DFT-PBEsol run on B2 CoAl in Pm-3m, (110) surface, 8.0 Å film finished: work function Φ = 4.95 eV